PBEsol run on ReFe [Pmma], on the lattice of MnFe finished: mean nearest-neighbour distance = 2.377 angstrom, average nearest-neighbor distance at the 12-coordinate Re site = 2.428 angstrom